Q: What does LAK on r2SCAN geometries give for an O atom (bonded to 2 In, 1 Ga and 1 Zn; 2.98 Å from the defect) at an O vacancy holding two H (charge 0; as two H on metals; the missing O was bonded to 2 In and 2 Zn; nearest metals In at 2.0 Å, Zn at 2.2 Å, In at 2.3 Å, Zn at 2.5 Å and Zn at 3.5 Å) in InGaZnO₄ (amorphous, low density, 5.53 g/cm³) (remark: such values missed their lab check; a learned potential made the glass)?
A: The quadrupole coupling C_Q of ¹⁷O is -2.36 MHz.